Simulation summary

formula; space group; system; functional; computed band gap Eg [eV]; measured
K6Ni3Sb2P4; #63; -; DD-RSH-CAM with spin-orbit coupling; 1.53; -
KTe2O6; #166; -; r2SCAN; 1.15; -
wurtzite beryllium monosulfide; #186; -; r2SCAN; 4.09; BeS (F-43m): band gap 5.5 eV
Sr2Bi2CuTi3O12; C2; -; HSE06; 3.50; -
Ti3Ta6O14; #2; -; r2SCAN+U; 0.00; -
Na2Si2S5; #60; -; HSE06; 4.27; -
CaMgZn2O4; #31; -; HSE06; 3.76; -
AlSi4C4N; #160; -; HSE06; 3.18; -
HfRhBi; #186; treated as non-magnetic; r2SCAN+rVV10; 0.00; -
TiTaO3N; #19; -; r2SCANh; 3.26; -
LaBiO3; #161; -; HSE06; 4.48; -
Sc5Pt2Au3Sn3Bi2; #44; -; HSE06; 0.43; -
Ag2CdGa12Te20; #146; -; HSE06; 1.59; -
ZnCo2Se4; #12; -; HSE06; 0.12; -
Hg2Mo2As3PSe4; Pm; -; r2SCAN+rVV10; 0.74; -
RbZnInAs2; Pnma; -; HSE06+D3; 0.84; -
Nb3V5O20; P4/n; -; r2SCAN+U; 1.37; -
Li5AuTa2Te8; #111; -; HSE06; 2.13; -
SnVO2; #166; -; r2SCAN; 0.00; -
Zr2BeBN; #194; -; r2SCAN; 0.00; -
AuIrS2; #166; -; HSE06; 2.08; -
Cs3CuSiTe3Se; #8; -; DD-r2SCANH with spin-orbit coupling; 2.67; -
TlAlO3; #194; -; r2SCAN; 1.35; -
Na2SbAsSeS3; P1; -; DD-r2SCANH with spin-orbit coupling; 1.86; -